DFT results

| compound | system | theory | remark | N_contacts/A for O(film)–Mo(electrode) [per nm²] | d_min(O_film–Mo_electrode) [Å] | mean contact distance between the film's oxygen and the electrode's molybdenum atoms [Å] | N_contacts/A for Y(film)–Mo(electrode) [per nm²] | d_min(Y_film–Mo_electrode) [Å] | mean contact distance between the film's yttrium and the electrode's molybdenum atoms [Å] |
|---|---|---|---|---|---|---|---|---|---|
| orthorhombic (Pca2_1) Hf₀.₅Zr₀.₅O₂(001) ferroelectric capacitor with Mo(110) electrodes at zero bias | 8 cation planes thick, ordered alloy, bcc Mo strained to fit the film, abrupt single-domain model, polarization counted from cubic fluorite, with Y in place of all the outermost cations and 1/2 O removed for each outermost cation at its top interface, polarized away from the top interface, at the interface that the polarization points away from | r²SCAN+rVV10 | not checked against measurements | 11.4 | 2.07 | 2.15 | 26.5 | 3.11 | 3.65 |